We ran our DFT code (PBE) on TiC/HfO2 (1.8 nm)/SiO2 (0.7 nm) gate stack with 3 C in the oxygen plane and 3 Hf plus 1 Ta in the contact plane and found that its Vth is 0.350 V, its log10 of the gate leakage current density is -4.13 A/cm², its channel charge per unit area is 5.20 10¹²/cm², its gate effective work function is 4.55 eV and its work of separation W_sep is 8.79 J m-2.

We ran VASP (PBE) on TiN/HfO2/SiO2 (t_HfO2 = 1.8 nm, t_SiO2 = 0.4 nm, O plane with 3 N, contact plane with 4 Re) and found that its Vth is 0.224 V, its log10 of the gate leakage current density is -1.74 A/cm², its channel charge per unit area is 9.87 10¹²/cm² and its gate effective work function is 4.41 eV.

We ran VASP (PBE) on the WC/2.6 nm HfO2/0.5 nm SiO2 gate stack (cap plane: 1 Y, O plane: 1 C) and found that its Vth is 0.0582 V, its log10 of the gate leakage current density is -5.16 A/cm², its channel charge per unit area is 10.4 10¹²/cm² and its gate effective work function is 4.26 eV.